Simulation summary

When the gas-phase dissociation TiH(vinyl)3⁻ (rearranged) → Ti(vinyl)3⁻ (rearranged) + H is calculated with ωB97M-V//ωB97X-D3(BJ) (remark: not checked against measurements; unsure, as CCSD(T) disagrees; a ground state's spin is unsure), the reaction energy for dissociation at 0 K is 2.96 eV.